First-principles data

With r²SCAN+rVV10, we obtain for In2Se5 [P21/m] a density of 5.19 g/cm3, an energy relative to the most stable decomposition products of 50 meV atom⁻¹ and a cohesive energy of 3.12 eV atom⁻¹.